First-principles data

We ran TASK on monoclinic ThSnS₃ in #11 and found that its calculated bandgap energy is 1.7 eV.
When hexagonal KNaYb₂Se₄ in #187 ((1+1) SL) is calculated with HSE, the average electron effective mass is 0.50 m₀.
When orthorhombic La₂Y₂Mg₂AlGa in #28 ((2+2) SL) is calculated with r²SCAN, the cell volume per atom is 27 Å³ per atom.
When tetragonal dialuminum tritelluride in #109 is calculated with SOGGA, the calculated bandgap energy is 1.5 eV. In the lab, Al2Te3 (hexagonal, P63mc) shows a band gap of 2.3 eV.